1. amorphous In-Ga-Zn oxide (In:Ga:Zn = 1:4:1), Ga atom (bonded to 4 O; to 6 O without the defect; 2.00 Å from the defect) at an O vacancy (charge 0; the missing O was bonded to 3 Ga; nearest metals Ga at 1.4 Å, Ga at 1.7 Å, Ga at 2.0 Å, Ga at 3.3 Å and Ga at 3.7 Å): r2SCAN meta-GGA (remark: not checked against measurements; a learned potential made the glass; includes a lasting rearrangement of the glass; with the core hole its sign may differ) Ga 1s binding energy shift in the initial-state approximation, relative to the Ga mean in the pristine film 0.43 eV, defect-induced initial-state shift in the Ga 1s binding energy of the same atom 0.60 eV
2. am-Ga2O3, Ga atom (bonded to 5 O; 3.56 Å from the defect) at interstitial H (charge +1; as a hydroxyl; nearest metals Ga at 2.3 Å, Ga at 2.6 Å, Ga at 2.7 Å, Ga at 2.7 Å and Ga at 2.9 Å): r2SCAN meta-GGA (remark: not checked against measurements; a learned potential made the glass; without the cell's charged background, about 0.2 eV higher per unit of positive charge; with the core hole its sign may differ) Ga 1s binding energy shift in the initial-state approximation, relative to the Ga mean in the pristine film -0.54 eV, defect-induced initial-state shift in the Ga 1s binding energy of the same atom 0.10 eV